First-principles data

GGA-PBEsol predicts that the (100) surface of La3Pb7 [#65] (9.5 Å thin film) has a work function of 3.55 eV.